Computed values

- hexagonal ZrZnTe3 (#194): r2SCAN+rVV10 magnetization M 0.00 μB per atom
- monoclinic BiZn2Au (#11): r2SCAN+rVV10 magnetization M 0.00 μB per atom